First-principles data

DFT-PBE predicts that GeSi5 (C2/m) has an energy of formation of 0.01 eV per atom.